- Si(100)-(2×1), with one H on each dimer atom, etch step (*Si)2(*SiH)SiF + H2O(g) → (*Si)2SiF(OH) + *SiH2 (H2O breaking the Si-Si dimer bond), 1.18 nm² cell: r2SCAN+rVV10 silicon-oxygen distance in the transition-state geometry, for the bond that forms 1.88 Å, silicon-hydrogen distance in the transition-state geometry, for the bond that forms 2.23 Å, oxygen-hydrogen distance in the transition-state geometry, for the bond that breaks 1.01 Å, Si-Si interatomic distance at the saddle point, a bond the reaction breaks 3.11 Å, lower bound on the imaginary frequency of the transition state 235 1/cm
- β-Si$_{3}$N$_{4}$(0001) surface with 6.0 NH$_{2}$ and 6.0 NH groups per nm², etch step (*N)2(*NH)Si(NH2) + H2O(g) → (*N)2Si(NH2)(OH)···*NH2 (H2O adding across the Si-N back bond (to *NH)), 1.50 nm² cell: r2SCAN+rVV10 silicon-oxygen distance in the transition-state geometry, for the bond that forms 2.03 Å, nitrogen-hydrogen distance in the transition-state geometry, for the bond that forms 1.20 Å, oxygen-hydrogen distance in the transition-state geometry, for the bond that breaks 1.24 Å, lower bound on the imaginary frequency of the transition state 852 1/cm
- bare Mo(110), reaction SiPh(OMe)3 → SiPh(OMe)2* + OMe* (SiPh(OMe)3 = trimethoxy(phenyl)silane), 1.12 nm² cell: r2SCAN+rVV10 (remark: crowded by its periodic images) Si–O separation at the saddle point for the bond that breaks 2.12 Å, lower bound on the imaginary frequency of the transition state 194 1/cm, zero-point energy of the transition state less that of the separated reactants -0.15 eV
- a-Al$_{2}$O$_{3}$ (7.2 OH/nm²), reaction SiMe3Cl → SiC3H9* + Cl* (SiMe3Cl = chlorotrimethylsilane), 1.11 nm² cell: r2SCAN+rVV10 (remark: one patch of a glass that a learned potential made; the slab has a lower form) Si–O separation at the saddle point for the bond that forms 2.02 Å, Si–Cl separation at the saddle point for the bond that breaks 2.35 Å, lower bound on the imaginary frequency of the transition state 93 1/cm
- amorphous Si2N2O with 1.7 NH2, 3.4 OH and 3.4 NH per nm², reaction O-H* + SiH3Cl → O-SiH3* + HCl, 1.18 nm² cell: r2SCAN+rVV10 (remark: one patch of a glass that a learned potential made; the slab has a lower form) Si–O separation at the saddle point for the bond that forms 1.95 Å, O–H separation at the saddle point for the bond that breaks 0.97 Å, Si–Cl separation at the saddle point for the bond that breaks 2.28 Å, lower bound on the imaginary frequency of the transition state 211 1/cm, zero-point energy of the transition state less that of the separated reactants 0.05 eV
- α-cristobalite SiO$_{2}$(101) with 4.9 Q3 silanols (single Si-OH) per nm², reaction O-Si(OEt)3* + H2O → O-Si(OH)(OEt)2* + EtOH (co-reactant's ligand exchange; following O-H* + Si(OEt)4 → O-Si(OEt)3* + EtOH; the grafted Si is bonded to one O of the surface), 1.63 nm² cell: r2SCAN+rVV10 (remark: the saddle covers only part of the step) TS distance between the Si and O atoms that become bonded 1.80 Å, TS bond distance H-O, shorter of the two bonds formed in the reaction 1.18 Å, distance between H and O at the transition state, the longer of two bonds the reaction forms 1.43 Å, TS bond length of the shorter of the two O–H bonds that are cleaved 1.07 Å, TS bond length of the longer of the two O–H bonds that are cleaved 1.24 Å, transition-state interatomic distance of the Si–O bond broken in the reaction 1.79 Å
- Si0.5Ge0.5(100)-(2×1), with one H on each dimer atom, etch step (*Ge)(*GeH)(*Si)Si(OH) + H2O(g) → (*Ge)(*GeH)Si(OH)2 + *SiH (H2O breaking the Si-Si back bond), at the Si that starts bonded to O at 1.66, Si at 2.36, Ge at 2.40 and Ge at 2.47 Å, whose 2.36 Å bond breaks, 1.22 nm² cell: r2SCAN+rVV10 (remark: one random arrangement of the alloy) Si-O distance at the transition state (a bond that the reaction forms) 1.82 Å, Si-H distance at the transition state (a bond that the reaction forms) 2.07 Å, oxygen–hydrogen separation in the transition state for the bond that breaks 1.04 Å, scissile Si–Si bond length in the transition-state geometry 3.14 Å, lower bound on the imaginary frequency of the transition state 200 1/cm